Computed values

* α-cristobalite SiO$_2$(101) surface with 4.9 single silanol groups/nm², reaction O-WF5* + H → O-WF4* + HF (ligand's removal by a hydrogen atom; following O-H* + WF6 → O-WF5* + HF; the grafted W is bonded to one O of the surface), 1.63 nm² supercell: HSE06-D3(BJ)//r2SCAN+rVV10 (remark: not checked against measurements; no other adsorption site was searched) reactant adsorption energy (negative if bound) -0.01 eV
* H-terminated Si(100)-(2×1) with one H per dimer atom, reaction Si-H* + HfCl4 → Si-Cl* + HfHCl3 (ligand's swap with surface hydrogen), 1.18 nm² surface cell: rev-vdW-DF2//r2SCAN+rVV10 (remark: not checked against measurements) adsorption energy before reaction (negative if bound) -0.41 eV, energy change on going from the separated reactants to the separated products 1.11 eV, pre-desorption reaction energy, from separated reactants to adsorbed products 0.52 eV, desorption energy of the gaseous product 0.59 eV